Computed values

Task: estimate the rev-vdW-DF2 result for parallel bilayer GaSe at the midpoint of the sliding path from AbbA BccB to AbbA CaaC (at -4% biaxial strain, sites lettered from the bottom, anions in capitals) (remark: not checked against measurements; sensitive to the choice of valence shells).
Answer: energy referenced to the AbbA BccB configuration 11.50 meV per unit cell and perpendicular distance between facing atomic planes of neighbouring layers 3.386 Å

Task: estimate the optB86b-vdW result for a parallel bilayer of GaSe-type AlSe on GaSe in AbbA CaaC stacking (sites lettered from the bottom, anions in capitals, strained to a common lattice) (remark: not checked against measurements; sensitive to the choice of valence shells).
Answer: energy referenced to the AbbA BccB configuration -0.49 meV per unit cell and perpendicular distance between facing atomic planes of neighbouring layers 3.245 Å

Task: estimate the r²SCAN+rVV10 result for a bilayer of GaSe-type Ga2SSe (S-Ga-Ga-Se from the bottom) with its upper layer shifted 5/6 of the cell's long diagonal from AbbA AbbA stacking (sites lettered from the bottom, anions in capitals, AbbA BccB is at 1/3) (remark: not checked against measurements).
Answer: energy referenced to the AbbA BccB configuration 41.11 meV per unit cell, perpendicular distance between facing atomic planes of neighbouring layers 3.621 Å and out-of-plane potential difference (top minus bottom, in vacuum) 442.9 mV

Task: estimate the optB86b-vdW result for a bilayer of GaSe-type GaInTe2 (Te-In-Ga-Te from the bottom) on GaSe-type GaInTe2 (Te-Ga-In-Te from the bottom) midway between AbbA BccB and AbbA CaaC stacking (sites lettered from the bottom, anions in capitals) (remark: not checked against measurements; sensitive to the choice of valence shells).
Answer: energy referenced to the AbbA BccB configuration 21.63 meV per unit cell and perpendicular distance between facing atomic planes of neighbouring layers 3.447 Å